crystal; case; functional; remark; quadrupolar coupling C_Q(²H) [MHz]; η_Q
non-crystalline In–Ga–Zn oxide with [In]:[Ga]:[Zn] = 2:1:3; "H atom (of a hydroxyl; nearest O at 0.986 and 1.79 Å; its O has Ga at 1.94 Å (which has 4 O), Zn at 2.03 Å (4 O), Zn at 2.28 Å (5 O)) at interstitial H (charge -1; as a hydroxyl; nearest metals Zn at 2.4 Å, Ga at 2.4 Å, Zn at 2.4 Å, Zn at 2.7 Å and Ga at 3.1 Å)"; HSE06 on r2SCAN geometries; "such values missed their lab check, which had only other elements; a learned potential made the glass; it may ionize in a larger cell; metals trap two of the electrons, and in HSE06 such forms are almost never as stable as charge +1"; 0.228; 0.04
amorphous In-Ga oxide (In:Ga = 1:5); "H atom (of a hydroxyl; nearest O at 0.972 and 1.96 Å; its O has Ga at 1.87 Å (which has 4 O), Ga at 2.06 Å (5 O)) at interstitial H (charge +1; as a hydroxyl; nearest metals Ga at 2.4 Å, Ga at 2.5 Å, Ga at 2.6 Å, Ga at 2.8 Å and Ga at 3.1 Å)"; HSE06 on r2SCAN geometries; "such values missed their lab check, which had only other elements; a learned potential made the glass; includes a lasting rearrangement of the glass"; 0.269; 0.07